Q: What does PBEsol on HSE06 geometries give for a nearest-neighbor Zr_{Al}–Hf_{Al} pair in wurtzite aluminum nitride in #186 (charge +1, spin 1/2, about C1 symmetry, nucleus: Al with 4 N at 1.88 to 1.90 Å, 5.43 Å from the atom with the most spin, mean of 2 alike)?
A: The quadrupole coupling eQVzz/h of ²⁷Al is 2.56 MHz and the net spin on the atom (in its Voronoi cell) is 0.004 electrons.

Task: estimate the PBEsol on HSE06 geometries result for Ga on Al's site next to Zn on Al's site in alpha-Al2O3 in R-3c (charge +1, spin 1, about C1 symmetry, nucleus: Al with 6 O at 1.83 to 1.99 Å, 1.89 Å from the atom with the most spin) (remark: HSE06, which gave the structure, may spread the hole too far).
Answer: quadrupole coupling eQVzz/h of ²⁷Al -2.27 MHz and net spin on the atom (in its Voronoi cell) -0.003 electrons

Q: What does r2SCAN on HSE06 geometries give for a nearest-neighbor Li_{i}–Al_{Si} pair in α-quartz silicon dioxide in #154 (charge +1, spin 1/2, about C1 symmetry, nucleus: Al with 4 O at 1.67 to 1.82 Å and 1 Li at 2.58 Å, part of the defect, 1.82 Å from the atom with the most spin) (remark: HSE06, which gave the structure, may spread the hole too far)?
A: The quadrupole coupling eQVzz/h of ²⁷Al is -11.3 MHz and the net spin on the atom (in its Voronoi cell) is -0.009 electrons.

Task: estimate the PBEsol on HSE06 geometries result for a nearest-neighbor V_{O}–Al_{La} pair in hexagonal lanthanum(III) oxide in #164 (charge -2, spin 1, on the O site with 4 La at a mean 2.39 Å, about C1 symmetry, nucleus: Al with 3 O at 1.83 to 1.86 Å, part of the defect, 3.91 Å from the atom with the most spin) (remark: the ground state is unsure; probably depends on the cell's size).
Answer: quadrupole coupling eQVzz/h of ²⁷Al 7.71 MHz and net spin on the atom (in its Voronoi cell) -0.001 electrons